[r²SCAN+rVV10] Al2SnTe4 (I4): net magnetic moment μ = 0.0 μB/atom